DFT results

AlN, Ge–O defect pair (Ge(Al)–O(N)), charge +1, spin 1/2, about Cs symmetry, nucleus: Al with 1 O at 1.83 Å and 3 N at 1.86 to 1.89 Å, 3.29 Å from the atom with the most spin, mean of 2 alike by HSE06 hybrid DFT (remark: this charge is never the stable one; the isotropic part lacks core polarization) -> isotropic hyperfine parameter a for ²⁷Al -4.68 MHz, ²⁷Al dipolar hyperfine coupling b (A∥ = a_iso + 2b) 0.74 MHz
theta-Al2O3 (C2/m), F on O's site next to N on O's site, charge -1, spin 1/2, on the O site with 3 Al at a mean 1.83 Å and the O site with 4 Al at a mean 1.93 Å, about C1 symmetry, nucleus: Al with 4 O at 1.78 to 1.85 Å, 2.6 Å from the atom with the most spin by DD-PBE0 on HSE06 geometries (remark: this charge is never the stable one; the isotropic part lacks core polarization) -> isotropic hyperfine parameter a for ²⁷Al 245 MHz, ²⁷Al dipolar hyperfine coupling b (A∥ = a_iso + 2b) 18.0 MHz